First-principles data

hybrid DFT (HSE06) gives interstitial P in Al2SbAs (space group P-4m2) (an ordered alloy) (remark: a lower state may be missing; this method missed its lab check on levels) a spectral width of the emission at T = 300 K (h⁺ capture, initial q = -1) of 0.30 eV. r2SCAN+rVV10 predicts that a substitutional Cd impurity at the Bi site (Cd_Bi) in BiSbTe3 (space group P2/m) (alloy with an ordered atomic arrangement) has a Bader charge of the Cd atom in charge state -1 of 0.64 e.